| formula | symmetry | method | result |
|---|---|---|---|
| Ca2V2O7 | C2/m | r2SCAN | mass per unit volume 3.02 g/cm^3; decomposition energy ΔEd (compound minus competing phases) -47 meV per atom; cohesive energy of the solid 6.05 eV atom⁻¹ |
| WMo | No. 227 | r2SCAN | mass per unit volume 14.73 g/cm^3; decomposition energy ΔEd (compound minus competing phases) 6 meV per atom; cohesive energy of the solid 6.80 eV atom⁻¹; DOS at EF 0.50 per eV per atom |
| Nd2MgGe2 | No. 127 | r2SCAN | mass per unit volume 6.22 g/cm^3; decomposition energy ΔEd (compound minus competing phases) -29 meV per atom; DOS at EF 0.34 per eV per atom |
| CrGa2 | No. 15 | r2SCAN | mass per unit volume 6.99 g/cm^3; decomposition energy ΔEd (compound minus competing phases) 86 meV per atom; cohesive energy of the solid 3.08 eV atom⁻¹; DOS at EF 0.31 per eV per atom |
| LaSbS3 | No. 14 | r2SCAN+rVV10 | mass per unit volume 4.61 g/cm^3; decomposition energy ΔEd (compound minus competing phases) 36 meV per atom; cohesive energy of the solid 4.64 eV atom⁻¹ |
| Mn3Ni9Ga4 | No. 221 | r2SCAN | mass per unit volume 8.56 g/cm^3; decomposition energy ΔEd (compound minus competing phases) 23 meV per atom; cohesive energy of the solid 4.27 eV atom⁻¹; DOS at EF 0.61 per eV per atom |
| SmAuAs2 | No. 62 | r2SCAN | mass per unit volume 9.66 g/cm^3; decomposition energy ΔEd (compound minus competing phases) 56 meV per atom; DOS at EF 0.11 per eV per atom |
| Cd4TeSeS2 | No. 121 | r2SCAN | mass per unit volume 5.25 g/cm^3; decomposition energy ΔEd (compound minus competing phases) 25 meV per atom; cohesive energy of the solid 2.59 eV atom⁻¹ |
| Mg4CdTe5 | No. 160 | r2SCAN | mass per unit volume 4.13 g/cm^3; decomposition energy ΔEd (compound minus competing phases) 2 meV per atom; cohesive energy of the solid 2.89 eV atom⁻¹ |
| SrScPt | No. 129 | r2SCAN | mass per unit volume 6.69 g/cm^3; decomposition energy ΔEd (compound minus competing phases) 4 meV per atom; cohesive energy of the solid 4.72 eV atom⁻¹; DOS at EF 0.98 per eV per atom |
| KTbTe4 | No. 125 | r2SCAN | mass per unit volume 5.68 g/cm^3; decomposition energy ΔEd (compound minus competing phases) 5 meV per atom |
| Ca6Pd2Ag | P-31m | r2SCAN | mass per unit volume 3.11 g/cm^3; decomposition energy ΔEd (compound minus competing phases) 100 meV per atom; cohesive energy of the solid 2.97 eV atom⁻¹; DOS at EF 0.63 per eV per atom |
| ZrTa2C3 | No. 164 | PBEsol | mass per unit volume 11.81 g/cm^3; decomposition energy ΔEd (compound minus competing phases) 1 meV per atom; DOS at EF 0.28 per eV per atom |
| MgInAlS4 | No. 82 | r2SCAN+rVV10 | mass per unit volume 2.95 g/cm^3; decomposition energy ΔEd (compound minus competing phases) 34 meV per atom; cohesive energy of the solid 4.13 eV atom⁻¹ |
| NaFe2Mo3O12 | No. 2 | r2SCAN+U | mass per unit volume 3.89 g/cm^3; decomposition energy ΔEd (compound minus competing phases) 5 meV per atom |
| Zn2SnS4 | I-42m | r2SCAN | mass per unit volume 3.98 g/cm^3; decomposition energy ΔEd (compound minus competing phases) 42 meV per atom; cohesive energy of the solid 3.28 eV atom⁻¹ |